Computed values

We ran r²SCAN + SOC on holes in Sc2(CO3)3 (I213) (remark: The holes are so heavy that they may hop rather than move in bands, which the calculation assumes) and found that its highest power factor normalised by the relaxation time at 300 K is 6.1 ×10¹⁰ W/(m K² s), its highest power factor normalised by the relaxation time at 600 K is 5.2 ×10¹⁰ W/(m K² s) and its highest power factor normalised by the relaxation time at 900 K is 4.6 ×10¹⁰ W/(m K² s).
We ran r²SCAN + SOC on n-type carriers in Zn2SnGeN4 (No. 82) and found that its highest power factor normalised by the relaxation time at 300 K is 1.4 ×10¹⁰ W/(m K² s), its highest power factor normalised by the relaxation time at 600 K is 3.9 ×10¹⁰ W/(m K² s) and its highest power factor normalised by the relaxation time at 900 K is 7.0 ×10¹⁰ W/(m K² s).
When holes in KTlCl4 (I41/a) is calculated with r²SCAN + SOC (remark: The holes are so heavy that they may hop rather than move in bands, which the calculation assumes), the highest power factor normalised by the relaxation time at 300 K is 10 ×10¹⁰ W/(m K² s), the highest power factor normalised by the relaxation time at 600 K is 13 ×10¹⁰ W/(m K² s) and the highest power factor normalised by the relaxation time at 900 K is 14 ×10¹⁰ W/(m K² s).
We ran HSE06 + SOC on n-type carriers in GaSe2 (No. 1) and found that its (S²σ/τ)_max at T = 300 K subject to abs(S) ≥ 100 μV/K is 14 ×10¹⁰ W/(m K² s) and its (S²σ/τ)_max at T = 600 K subject to abs(S) ≥ 100 μV/K is 46 ×10¹⁰ W/(m K² s).